Computed values

PBE run on Co2Rh2Ru [I4/mmm, #139] finished: density of states N(E) averaged over approximately EF ± 0.2 eV = 1.135 states/eV per atom, spin polarisation in the vicinity of the Fermi level = -20.72 %, largest on-site spin moment = 1.775 μB
WC run on NiCo2Si6 [P-3m1, #164] finished: density of states N(E) averaged over approximately EF ± 0.2 eV = 0.223 states/eV per atom
PBEsol run on TiZrSi4 [F222, #22], +0.8% biaxial strain in the (001) plane finished: density of states N(E) averaged over approximately EF ± 0.2 eV = 0.368 states/eV per atom
r2SCAN run on Ru2CaSrO6 [Imm2, #44], +1.5% uniaxial strain along [100] finished: density of states N(E) averaged over approximately EF ± 0.2 eV = 0.282 states/eV per atom, spin polarisation in the vicinity of the Fermi level = -99.89 %, largest on-site spin moment = 1.438 μB, strain energy Es = 1.533 meV/atom, uniaxial tensile stress (negative in compression) = 3.004 GPa
LDA run on FeS [P4/nmm, #129] finished: density of states N(E) averaged over approximately EF ± 0.2 eV = 0.509 states/eV per atom, avg. Fermi velocity vF = 3.267 10⁵ m/s
LDA run on Ni2CoFe2 [I4mm, #107] finished: density of states N(E) averaged over approximately EF ± 0.2 eV = 1.179 states/eV per atom, spin polarisation in the vicinity of the Fermi level = -60.77 %, largest on-site spin moment = 2.606 μB
SCAN run on BiTi2LaO6 [R32, #155], +1.6% biaxial strain in the (0001) plane finished: density of states N(E) averaged over approximately EF ± 0.2 eV = 0.325 states/eV per atom
LDA+SOC run on La3AlB [Pm-3m] finished: density of states N(E) averaged over approximately EF ± 0.2 eV = 1.042 states/eV per atom
PBE run on HfTiGeSi3 [C2], -1.2% biaxial strain in the (001) plane finished: density of states N(E) averaged over approximately EF ± 0.2 eV = 0.350 states/eV per atom, strain energy Es = 4.360 meV/atom, direction-averaged in-plane stress σip (positive for tension) = -3.735 GPa
PBEsol run on Sn3Si5 [P3m1, #156], on the lattice of Ge3Si5 finished: density of states N(E) averaged over approximately EF ± 0.2 eV = 0.235 states/eV per atom
PBE run on Ga3NPAs [Cm], +2% biaxial strain in the (001) plane, other dimensions held finished: density of states N(E) averaged over approximately EF ± 0.2 eV = 0.013 states/eV per atom
PBEsol run on zinc blende MoN finished: density of states N(E) averaged over approximately EF ± 0.2 eV = 1.038 states/eV per atom, avg. Fermi velocity vF = 3.828 10⁵ m/s, E − E(P63mc) = 422.9 meV/atom
LAK run on HfWTa2Si4 [Pm] finished: density of states N(E) averaged over approximately EF ± 0.2 eV = 0.409 states/eV per atom
revPBE run on orthorhombic PtSi [Pnma, #62] finished: density of states N(E) averaged over approximately EF ± 0.2 eV = 0.252 states/eV per atom
PBEsol run on MoZrHf2N4 [P4mm, #99], at 4 GPa finished: density of states N(E) averaged over approximately EF ± 0.2 eV = 0.445 states/eV per atom
LDA run on RuPt2CoSi4 [Pm, #6] finished: density of states N(E) averaged over approximately EF ± 0.2 eV = 0.295 states/eV per atom, largest on-site spin moment = 0.002 μB
LDA run on MoTiSe4 [P-6m2, #187], +1% uniaxial strain along [0001] (remark: doubtful) finished: density of states N(E) averaged over approximately EF ± 0.2 eV = 0.229 states/eV per atom
PBEsol run on AlInLi2 [Fm-3m, #225] finished: density of states N(E) averaged over approximately EF ± 0.2 eV = 0.294 states/eV per atom, avg. Fermi velocity vF = 11.28 10⁵ m/s
PBEsol run on Al3Ti [Pmm2, #25] finished: density of states N(E) averaged over approximately EF ± 0.2 eV = 0.664 states/eV per atom, avg. Fermi velocity vF = 4.475 10⁵ m/s, E − E(C2/m) = -90.08 meV/atom
PBE run on Ti4CdAlC2 [P-6m2] finished: density of states N(E) averaged over approximately EF ± 0.2 eV = 0.512 states/eV per atom
PBEsol run on Ta2WMo2C5 [P3m1], +3% biaxial strain in the (0001) plane, other dimensions held finished: density of states N(E) averaged over approximately EF ± 0.2 eV = 0.436 states/eV per atom, strain energy Es = 43.53 meV/atom, direction-averaged in-plane stress σip (positive for tension) = 21.41 GPa
PBEsol run on MoNaSO [R3m, #160], +1% biaxial strain in the (0001) plane finished: density of states N(E) averaged over approximately EF ± 0.2 eV = 0.409 states/eV per atom, avg. Fermi velocity vF = 4.470 10⁵ m/s, strain energy Es = 1.785 meV/atom, direction-averaged in-plane stress σip (positive for tension) = 2.172 GPa
PBEsol run on PtCoRuSi6 [Imm2, #44], +0.75% biaxial strain in the (100) plane finished: density of states N(E) averaged over approximately EF ± 0.2 eV = 0.224 states/eV per atom, strain energy Es = 1.411 meV/atom, direction-averaged in-plane stress σip (positive for tension) = 2.109 GPa
PBE run on AlInPSb [Pmm2, #25], at 0.5 GPa finished: density of states N(E) averaged over approximately EF ± 0.2 eV = 0.364 states/eV per atom, avg. Fermi velocity vF = 9.436 10⁵ m/s